Computed values

According to DFT-r2SCAN, an O atom (bonded to 3 In and 1 Zn; 2.92 Å from the defect) at interstitial H (charge -1; as H on metal; nearest metals In at 1.8 Å, In at 2.1 Å, Zn at 2.9 Å, In at 3.4 Å and In at 3.5 Å) in underdense amorphous InGaZnO4 of density 5.53 g/cm³ (remark: such values missed their lab check; a learned potential made the glass; usually not the lowest form at this charge) has a ¹⁷O QCC (C_Q) of 1.05 MHz and an EFG asymmetry parameter η of 0.80.